Computed values

The vacancy–Hf complex (v_Al–Hf_Al) in theta-Al₂O₃ (charge +1, spin 3/2, on the Al site with 4 O at a mean 1.77 Å and the Al site with 4 O at a mean 1.77 Å, about Cs symmetry, nucleus: Al with 4 O at 1.74 to 1.80 Å, 1.8 Å from the atom with the most spin, mean of 2 alike) was studied in DD-PBE0 on HSE06 geometries (remark: the ground state is unsure), where its quadrupole coupling eQVzz/h of ²⁷Al equals -7.17 MHz and its net spin on the atom (in its Voronoi cell) equals -0.003 electrons.